Crystal & Symmetry & Case & Functional & Remark & Energy of substitution [eV] \\
\hline
lanthanum platinum silver germanide (La$_2$Pt$_3$AgGe$_4$) & C222, orthorhombic & $\mathrm{Ga_{Ge}}$ (site 3 of 3), 1 of 12 replaced & optB88-vdW & doubtful: it includes the strain energy of another functional's geometry & -0.1 \\
Hf2NbC3 & P-3m1 & Zr substituting for Nb, 1 in 4 & DFT-HSE06 & - & -0.7 \\
copper tin antimonide (Cu$_4$SnSb) & F$\bar{4}$3m, cubic & $\mathrm{Mg_{Sn}}$, 1 of 4 replaced & BEEF-vdW & doubtful: it includes the strain energy of another functional's geometry & -1.0 \\
GaBP2 & P3m1 & Zn dopant on a B site (site 2 of 2), substitution level 1/8 & PET-OMat-S+D3(BJ) (machine-learned potential) & - & 0.4 \\
Ca4MgAg & P4/mmm & Au substituting for Ag, 1 in 4 & mBEEF & - & -1.1 \\
Sr-Ir-Au-Ga compound Sr$_2$Ir$_3$AuGa$_4$ & C222, orthorhombic & $\mathrm{Ge_{Ga}}$ (site 1 of 3), 1 of 12 replaced & PET-OMAD-S (machine-learned potential) & - & -0.1 \\
2H-NbSe$_2$ & P6$_3$/mmc, hexagonal & $\mathrm{Bi_{Se}}$, 1 of 36 replaced & rev-vdW-DF2 & doubtful: it includes the strain energy of another functional's geometry & 1.8 \\
Ge$_7$S$_3$SeTe$_3$ & P1, triclinic & $\mathrm{Sb_{Ge}}$ (next to 1 S and 2 Se), 1 of 14 replaced & DFT-PBEsol & doubtful & 0.3 \\
Fe-Pd-Ni compound Fe$_2$Pd$_3$Ni$_3$ & Pmmm, orthorhombic & $\mathrm{Zn_{Ni}}$ (site 2 of 3), 1 of 12 replaced & DFT-r2SCAN & - & -0.3 \\
B2 RuSi & - & $\mathrm{Fe_{Si}}$, 1 of 16 replaced & r²SCAN+rVV10 & doubtful & 0.7 \\
zirconium nickel copper silicide (ZrNiCuSi$_2$) & I$\bar{4}$m2, tetragonal & $\mathrm{Nb_{Zr}}$, 1 of 5 replaced & DFT-HSE06 & - & 1.4 \\
BaAg3Te3 & R-3 & Se substituting for Te, 1 in 12 & MACE-MPA-0 (machine-learned potential) & - & -0.2 \\
strontium tin oxide (Sr$_2$SnO$_4$) & P4$_2$/ncm, tetragonal & $\mathrm{Ta_{Sn}}$, 1 of 4 replaced & SCAN+rVV10 & doubtful: it includes the strain energy of another functional's geometry & -2.4 \\
InGaBAs$_3$ & Imm2, orthorhombic & $\mathrm{Al_{In}}$, 1 of 5 replaced & MACE-MPA-0 (machine-learned potential) & - & -0.6 \\
corundum-type In$_2$O$_3$ & - & $\mathrm{Be_{In}}$, 1 of 12 replaced & DFT-PBEsol & - & 1.4 \\
Mg-Ti-Zn compound Mg$_3$TiZn$_8$ & P3m1, trigonal & $\mathrm{Cd_{Mg}}$ (next to 4 Mg and 12 Zn), 1 of 9 replaced & PET-MAD-S 1.6 (machine-learned potential) & - & 0.3 \\
magnesium mercury zinc telluride (Mg$_3$HgZn$_2$Te$_6$) & P3m1, trigonal & $\mathrm{Tl_{Hg}}$, 1 of 4 replaced & SevenNet-0 (machine-learned potential) & - & 0.0 \\
Y$_4$AsSe$_3$ & I4/mmm, tetragonal & $\mathrm{Zr_{Y}}$ (next to 2 As and 4 Se), 1 of 16 replaced & SevenNet-0 (machine-learned potential) & - & 1.5 \\
ilmenite-type ZnGeO3 & R-3 & Cr substituting for Zn, 1 in 8 & DFT-r2SCAN & - & 0.3 \\
Sn2GeSi & I212121 & Bi substituting for Sn (next to 2 Ge and 2 Sn), 1 in 16 & BLYP & doubtful: it includes the strain energy of another functional's geometry & 0.3 \\
strontium lead titanium oxide (SrPb$_3$Ti$_4$O$_{12}$) & Amm2, orthorhombic & $\mathrm{Al_{Pb}}$ (site 1 of 3), 1 of 6 replaced & MACE-MPA-0 (machine-learned potential) & doubtful: it relaxed to a cell whose proportions differ from the given one's by over 8% & -2.1 \\
In$_2$SnTeO$_8$ & Cmmm, orthorhombic & $\mathrm{Bi_{Sn}}$, 1 of 4 replaced & DFT-PBEsol & - & 2.4 \\
zirconium tantalum selenide (Zr$_2$TaSe$_6$) & P$\bar{1}$, triclinic & $\mathrm{Br_{Se}}$ (next to 2 Ta and 1 Zr), 1 of 24 replaced & r²SCAN+D3(BJ) & - & -0.5 \\
Ba-Hg compound Ba$_2$Hg & I4/mmm, tetragonal & $\mathrm{In_{Hg}}$, 1 of 9 replaced & PET-MAD-S 1.6 (machine-learned potential) & - & -0.1 \\